C2N2NiZn [R3m] / r²SCAN / density: 4.24 g/cm³ / energy above competing phases: 406 meV/atom / cohesive energy: 4.86 eV/atom / states at Fermi level: 0.15 per eV per atom
F6MoTl [Immm] / r²SCAN+U / density: 3.34 g/cm³ / energy above competing phases: 39 meV/atom
Fe4Ir8Mn [Cm] / r²SCAN / density: 17.10 g/cm³ / energy above competing phases: 83 meV/atom / cohesive energy: 6.19 eV/atom / states at Fermi level: 0.75 per eV per atom
Co2CrGe [Fm-3m] / GGA-PBE / density: 8.53 g/cm³ / energy above competing phases: 1 meV/atom / cohesive energy: 4.58 eV/atom / states at Fermi level: 0.62 per eV per atom
PSTi2 [P63/mmc] / GGA-PBE / density: 4.24 g/cm³ / energy above competing phases: 48 meV/atom / cohesive energy: 5.58 eV/atom / states at Fermi level: 0.58 per eV per atom
SrIn4 [C2/m] / r²SCAN / density: 6.38 g/cm³ / energy above competing phases: -13 meV/atom / cohesive energy: 2.68 eV/atom / states at Fermi level: 0.32 per eV per atom
CdNi4Sm [F-43m] / r²SCAN / density: 9.57 g/cm³ / energy above competing phases: -11 meV/atom / states at Fermi level: 0.47 per eV per atom
ClF2Rb [P4/mmm] / r²SCAN+rVV10 / density: 3.10 g/cm³ / energy above competing phases: 10 meV/atom / cohesive energy: 2.82 eV/atom
NaO3Os [R-3] / r²SCAN / density: 6.93 g/cm³ / cohesive energy: 4.95 eV/atom
titanium oxyfluoride (TiOF2) [P3121] / r²SCAN / density: 3.06 g/cm³ / energy above competing phases: -53 meV/atom / cohesive energy: 5.89 eV/atom [experiment: TiOF2 (cubic, Pm-3m): density 3.09 g/cm³ (X-ray diffraction)]
Ac2MnNiO6 [I4/m] / r²SCAN+U / density: 9.07 g/cm³
CsLiO [P21/m] / r²SCAN+rVV10 / density: 4.52 g/cm³ / energy above competing phases: 35 meV/atom / cohesive energy: 3.31 eV/atom
ilmenite-type MnGeO3 [R-3] / r²SCAN+U+rVV10 / density: 5.61 g/cm³ / energy above competing phases: -17 meV/atom [experiment: MnGeO3 (orthopyroxene, Pbca): density 4.777 g/cm³ (calculated from lattice constants, X-ray diffraction)]
barium antimonate (BaSb2O6) [P-31m] / r²SCAN+rVV10 / density: 5.63 g/cm³ / energy above competing phases: -132 meV/atom / cohesive energy: 4.90 eV/atom
BaCa2 [P-3m1] / r²SCAN+rVV10 / density: 2.48 g/cm³ / energy above competing phases: 48 meV/atom / cohesive energy: 2.17 eV/atom / states at Fermi level: 1.18 per eV per atom
F4RbU [P-6] / r²SCAN / density: 6.77 g/cm³ / energy above competing phases: -15 meV/atom / cohesive energy: 5.27 eV/atom